First-principles data

formula & functional & E$_{f}$ [eV per atom] \\
\hline
perovskite LaRhO$_{3}$ & r2SCAN meta-GGA & -2.40 \\